{"formula": "bond scission in a free GeCl3(OH) molecule to form GeCl3 and OH", "xc": "B2GP-PLYP-D3(BJ)//ωB97X-D3(BJ)", "remark": "not checked against measurements", "bond dissociation energy at 0 K [eV]": 4.15}
{"formula": "bond scission in a free ZnCl(O2CH) molecule to form ZnCl and O2CH", "xc": "PBE0-D3(BJ)//ωB97X-D3(BJ)", "remark": "not checked against measurements", "bond dissociation energy at 0 K [eV]": 4.20}
{"formula": "gas-phase dissociation Zn(OH)(iPr-amd) → Zn(OH) + iPr-amd", "case": "iPr-amd: N,N'-diisopropylacetamidinato", "xc": "B2GP-PLYP-D3(BJ)//ωB97X-D3(BJ)", "remark": "not checked against measurements", "bond dissociation energy at 0 K [eV]": 3.86}
{"formula": "gas-phase dissociation RhCp(NH3) → RhCp + NH3", "xc": "r2SCAN-D4//ωB97X-D3(BJ)", "remark": "not checked against measurements", "bond dissociation energy at 0 K [eV]": 1.18}
{"formula": "gas-phase InH2(NH3) fragmenting into InH(NH3) and atomic hydrogen", "xc": "PBE0-D3(BJ)//ωB97X-D3(BJ)", "remark": "not checked against measurements", "bond dissociation energy at 0 K [eV]": 1.62}
{"formula": "gas-phase dissociation Ta(NEtMe) → Ta + NEtMe", "xc": "r2SCAN-D4//ωB97X-D3(BJ)", "remark": "not checked against measurements; an atom's spin-orbit lowering may be too small", "bond dissociation energy at 0 K [eV]": 3.67}
{"formula": "gas-phase dissociation GeMeBr2 → GeMeBr + Br", "xc": "ωB97M-V//ωB97X-D3(BJ)", "remark": "not checked against measurements", "bond dissociation energy at 0 K [eV]": 1.94}
{"formula": "the gas-phase dissociation RuCl2Br2 → RuClBr2 + Cl", "xc": "B2GP-PLYP-D3(BJ)//ωB97X-D3(BJ)", "remark": "not checked against measurements", "bond dissociation energy at 0 K [eV]": 2.74}